DFT results

* MgIr<sub>3</sub> (space group #44): optPBE-vdW DOS within ~0.2 eV of E<sub>F</sub> 0.506 states/eV per atom, average v<sub>F</sub> 5.306 10⁵ m/s
* Ti<sub>4</sub>NbCo<sub>3</sub> (space group #123): r2SCAN (remark: doubtful: the cells may be in different spin or electronic states, so their differences needn't come from the stated change) DOS within ~0.2 eV of E<sub>F</sub> 0.726 states/eV per atom
* TaPd (space group #129), +3% (001) biaxial strain: PBEsol DOS within ~0.2 eV of E<sub>F</sub> 0.581 states/eV per atom, average v<sub>F</sub> 4.203 10⁵ m/s, E(ε) − E(0) 28.26 meV per atom, direction-averaged in-plane stress σ<sub>ip</sub> (positive for tension) 9.004 GPa
* HfWZr<sub>2</sub>C<sub>4</sub> (space group #47): HSE06 DOS within ~0.2 eV of E<sub>F</sub> 0.256 states/eV per atom
* NbW<sub>7</sub> (space group #123): r2SCAN (remark: doubtful) DOS within ~0.2 eV of E<sub>F</sub> 0.338 states/eV per atom
* MgLaCu<sub>2</sub> (space group #225), +3.6% (111) biaxial strain, out-of-plane dimension fixed: r2SCAN+SOC DOS within ~0.2 eV of E<sub>F</sub> 0.743 states/eV per atom, average v<sub>F</sub> 4.201 10⁵ m/s, direction-averaged in-plane stress σ<sub>ip</sub> (positive for tension) 3.680 GPa
* BaCu<sub>3</sub> (space group #166): r2SCAN+SOC DOS within ~0.2 eV of E<sub>F</sub> 0.428 states/eV per atom
* Sc<sub>2</sub>Ti<sub>3</sub>Ir (space group #166): revTPSS DOS within ~0.2 eV of E<sub>F</sub> 1.581 states/eV per atom, DOS spin polarization near E<sub>F</sub> 5.06 %, maximum spin magnetic moment on a single atom 0.494 μB
* tin monotelluride (SnTe) (space group #131), lattice parameters set to PtTe values: HSE06 (remark: doubtful) DOS within ~0.2 eV of E<sub>F</sub> 0.512 states/eV per atom
* Ge3Sn (space group P3m1): BEEF-vdW DOS within ~0.2 eV of E<sub>F</sub> 0.170 states/eV per atom
* Fe<sub>5</sub>NiGa<sub>2</sub> (space group #139): r2SCAN DOS within ~0.2 eV of E<sub>F</sub> 0.563 states/eV per atom, DOS spin polarization near E<sub>F</sub> -52.23 %, maximum spin magnetic moment on a single atom 2.692 μB
* TaW<sub>5</sub> (space group #65): HISS DOS within ~0.2 eV of E<sub>F</sub> 0.204 states/eV per atom, VRH shear modulus G 160.3 GPa, Young's modulus E in the Hill approximation 413.5 GPa, isotropic Poisson ratio (VRH) 0.289, polycrystalline longitudinal sound velocity 5.335 km/s, v<sub>t</sub> (polycrystal) 2.904 km/s
* copper aluminum telluride (CuAlTe<sub>2</sub>) (space group #160): TPSS DOS within ~0.2 eV of E<sub>F</sub> 0.077 states/eV per atom
* Ti<sub>4</sub>SbN<sub>2</sub>S (space group #187), lattice parameters set to Ti<sub>4</sub>AsN<sub>2</sub>S values: r2SCAN DOS within ~0.2 eV of E<sub>F</sub> 0.346 states/eV per atom
* CoRh<sub>2</sub>Pt (space group #119): LDA DOS within ~0.2 eV of E<sub>F</sub> 1.510 states/eV per atom, average v<sub>F</sub> 2.946 10⁵ m/s, DOS spin polarization near E<sub>F</sub> -13.77 %, maximum spin magnetic moment on a single atom 1.704 μB
* HfLiNi (space group #107): AM05 DOS within ~0.2 eV of E<sub>F</sub> 0.505 states/eV per atom, average v<sub>F</sub> 3.491 10⁵ m/s
* In<sub>3</sub>AlN<sub>2</sub>As<sub>2</sub> (space group #160): r2SCAN+SOC DOS within ~0.2 eV of E<sub>F</sub> 0.085 states/eV per atom
* CaZnGeH (space group P4/nmm), on the lattice of CaNiGeH: SCAN DOS within ~0.2 eV of E<sub>F</sub> 0.239 states/eV per atom
* TaV<sub>2</sub>Mn (space group #71): r2SCAN+rVV10 DOS within ~0.2 eV of E<sub>F</sub> 0.647 states/eV per atom, average v<sub>F</sub> 4.311 10⁵ m/s
* Ti<sub>2</sub>TaMo<sub>3</sub> (space group #10): PBEsol DOS within ~0.2 eV of E<sub>F</sub> 1.165 states/eV per atom, VRH shear modulus G 55.78 GPa, Young's modulus E in the Hill approximation 153.4 GPa, ħω_p (directional average) 6.223 eV, ρ<sub>0λ</sub> averaged over transport directions 6.277 10⁻¹⁶ Ω m², isotropic Poisson ratio (VRH) 0.376
* NbRuSi (space group #187), +3% (10-10) biaxial strain: MS1 DOS within ~0.2 eV of E<sub>F</sub> 0.543 states/eV per atom, average v<sub>F</sub> 5.165 10⁵ m/s, E(ε) − E(0) 29.92 meV per atom, direction-averaged in-plane stress σ<sub>ip</sub> (positive for tension) 10.48 GPa
* TaMoCo<sub>4</sub> (space group #216): MS-PBEl (remark: doubtful: a missing or small moment may come from starting with too little spin, or none) DOS within ~0.2 eV of E<sub>F</sub> 1.587 states/eV per atom
* cobalt monosilicide (CoSi) (space group #62): optB88-vdW DOS within ~0.2 eV of E<sub>F</sub> 0.631 states/eV per atom
* NbCu<sub>4</sub> (space group #87): r2SCAN+rVV10 DOS within ~0.2 eV of E<sub>F</sub> 0.604 states/eV per atom